First-principles data

compound, space group, theory, remark, B0 [GPa]
NaTl-type LiCd, Fd-3m, DFT (PBEsol), -, 41
trigonal Hf2ZrC2N, P-3m1, PET-OMAD-S (machine-learned potential), -, 236
Na2HgS2, I4/mmm, SevenNet-0 (machine-learned potential), doubtful: the cell is unstable against strain in DFT, 21
Zn2SeS, P-4m2, DFT (PBEsol), -, 72